Simulation summary

| compound | space group | method | remark | energy of mixing from HfNbTi2C4 and HfNbTa2C4 in the C2/m structure [meV/atom] |
|---|---|---|---|---|
| TiTa3Nb2Hf2C8 | P1, no. 1 | DFT-LDA | doubtful: it includes the strain energy of another functional's geometry | -12.68 |